First-principles data

Crystal, Space group, Method, Remark, K/G, Longitudinal wave velocity [km s⁻¹], Transverse sound velocity [km s⁻¹], Mean sound velocity vm [km s⁻¹], TD [K], Amorphous limit of the lattice thermal conductivity [W/mK]
W2Ru3Ir3, Pm, r2SCAN, "metallic, and in good metals electrons carry most of the heat", 1.65, 6.00, 3.47, 3.86, 474, 1.2
Ca2NiWO6, P21/c, r2SCAN+U, -, 2.02, 6.63, 3.62, 4.03, 532, 1.5
BaLa3Te4, Cmmm, r2SCAN+rVV10, "metallic, and in good metals electrons carry most of the heat", 2.02, 3.74, 2.04, 2.28, 206, 0.40
PtSnSe4, C2/m, r2SCAN+rVV10, -, 1.64, 3.25, 1.89, 2.09, 217, 0.47
Fe2Pd5Pt2, C2/m, r2SCAN, "metallic, and in good metals electrons carry most of the heat", 2.97, 4.69, 2.26, 2.54, 310, 0.86
Cu2Au3Zn4, C2/m, r2SCAN, "metallic, and in good metals electrons carry most of the heat", 4.98, 3.72, 1.48, 1.68, 204, 0.62
CrRuIr6, P4/mmm, r2SCAN, "metallic, and in good metals electrons carry most of the heat", 1.47, 5.74, 3.43, 3.79, 469, 1.2
CrO(SeO4), P-1, r2SCAN, -, 1.33, 6.11, 3.74, 4.13, 535, 1.4
orthorhombic perovskite CaCoO3, -, r2SCAN+U, -, 1.98, 6.78, 3.73, 4.16, 560, 1.6
Ta4BTe8, Pbam, r2SCAN+rVV10, "metallic, and in good metals electrons carry most of the heat", 1.01, 2.82, 1.84, 2.02, 202, 0.41
Ruddlesden–Popper Ca3Mn2O7, Cmc2_1, r2SCAN+U, -, 1.90, 8.10, 4.51, 5.02, 670, 1.9
La5GaSe8, I-4, r2SCAN+rVV10, -, 2.09, 4.07, 2.20, 2.46, 245, 0.53
La2Ru2Ge2C, C2/m, r2SCAN, "metallic, and in good metals electrons carry most of the heat", 2.08, 4.60, 2.49, 2.78, 306, 0.73
CuMg14ZnO16, Pmmm, r2SCAN, -, 1.38, 9.07, 5.50, 6.08, 860, 2.5
silver cobaltite (AgCoO2), P6_3/mmc, r2SCAN+U, -, 3.14, 5.95, 2.81, 3.16, 425, 1.3
Y2Pt5Si2, P4/mmm, r2SCAN, "metallic, and in good metals electrons carry most of the heat", 2.88, 4.34, 2.11, 2.37, 274, 0.72